a-Si3N4 whose surface holds 4.3 F and 4.3 NH per nm², surface N atom (bonded to H and 2 Si, and to Hf of the adsorbate; 0.8 Å below the adsorbate-free surface's top heavy atom) beside intact adsorbed HfCl4, coverage 0.86 per nm²
functional: PBEsol ΔSCF on r2SCAN+rVV10 geometries
remark: its lab check passed, but had no case like this; one small patch, and a learned potential made the glass; the surface is metastable, as it has a lower form
core-level N 1s binding energy (from the vacuum level of the adsorbate-free surface, calibrated to one measured line): 403.49 eV
core-level N 1s binding-energy shift (relative to the substrate's own line): 0.56 eV

SiO2(101) (α-cristobalite, 4.9 NH2 nm⁻²), surface N atom (bonded to 2 H and Si, and to Al of the adsorbate; donating an H bond to N; 0.3 Å below the adsorbate-free surface's top heavy atom) beside the adsorbed product of the step N-H* + AlMe2(OiPr) → N-AlMe(OiPr)* + CH4, coverage 0.61 per nm²
functional: r2SCAN ΔSCF on r2SCAN+rVV10 geometries
remark: its lab check passed, but had no case like this; one of several forms of this termination; the surface is metastable, as it has a lower form; the product may have lower forms
core-level N 1s binding energy (from the vacuum level of the adsorbate-free surface, calibrated to one measured line): 404.41 eV

clean TiN(100) surface, N atom (in C12H29N3Ta; bonded to 2 C and Ta) of the adsorbed product of the step Ta(NtBu)(NEt2)3 → Ta(NtBu)(NEt2)2* + NEt2*, coverage 0.86 per nm²
functional: r2SCAN ΔSCF on r2SCAN+rVV10 geometries
remark: its lab check passed, but had no case like this; the product may have lower forms; the hole is probably overscreened in this small cell
core-level N 1s binding energy (from the Fermi level, calibrated to one measured line): 399.18 eV
core-level N 1s binding-energy shift (relative to the substrate's own line): 1.96 eV
final-state (screening) part of the N 1s shift (relative to the substrate's own line): 1.06 eV

surface-fluorinated monoclinic HfO2(001) bearing 7.6 bridging fluorine atoms per square nanometer, N atom (bonded to N, and to Hf of the surface) of intact adsorbed N2, coverage 0.95 per nm²
functional: r2SCAN ΔSCF on r2SCAN+rVV10 geometries
remark: its lab check passed, but had no case like this; one of several forms of this termination; the surface is metastable, as it has a lower form; less sure, as electrons probably drifted into a level that the hole pulls down
core-level N 1s binding energy (from the vacuum level of the adsorbate-free surface, calibrated to one measured line): 409.02 eV

hydroxylated monoclinic ZrO2(001) surface (7.5 bridging OH/nm²), N atom (in C8H26HfN4; bonded to H, 2 C and Hf) of reacted Hf(NMe2)4 (turned into C8H26HfN4 (with H2 from the slab, on O)), coverage 0.93 per nm²
functional: r2SCAN ΔSCF on r2SCAN+rVV10 geometries
remark: its lab check passed, but had no case like this; other products may be lower
core-level N 1s binding energy (from the vacuum level of the adsorbate-free surface, calibrated to one measured line): 405.28 eV

hydroxylated w-ZnO(10-10), 3.0 OH_t + 3.0 OH_b + 3.0 H2O per nm², N atom (in C4H13N2Si; bonded to 2 C and Si) of the adsorbed product of the step O-H* + SiH(NMe2)3 → O-SiH(NMe2)2* + HNMe2, coverage 0.75 per nm²
functional: PBEsol ΔSCF on r2SCAN+rVV10 geometries
remark: its lab check passed, but had no case like this; the product may have lower forms
core-level N 1s binding energy (from the vacuum level of the adsorbate-free surface, calibrated to one measured line): 403.32 eV

Si(100)(2×1) with 0.5 ML OH and 0.5 ML H paired on each dimer, with OH confined to one side of the row, N atom (in a molecule with no bond to the surface; bonded to 2 C; accepting an H bond from O) of intact adsorbed imidazole, coverage 0.85 per nm²
functional: r2SCAN ΔSCF on r2SCAN+rVV10 geometries
remark: the surface is metastable, as it has a lower form
core-level N 1s binding energy (from the vacuum level of the adsorbate-free surface, calibrated to one measured line): 404.20 eV

stack of HfO2 (monoclinic, (010) orientation) between TiN(001) electrodes with its oxygen content raised by 7.5 atoms/nm², N atom (bonded to 1 C at 1.42 Å and 4 Ti at 2.16 to 2.22 Å; bonded to the added C; in the electrode's outer plane) at C on O's site (1.0 Å outside the electrode's outer plane) in a stack
functional: LAK ΔSCF on r2SCAN geometries
remark: atoms' shifts narrowly missed their lab check; one small model of the interface; includes a wider rearrangement of the stack; atoms move off their sites
core-level N 1s binding energy (from the Fermi level, calibrated to one measured line): 397.63 eV
core-level N 1s binding-energy shift (relative to the mean line inside the electrode without the defect): 0.63 eV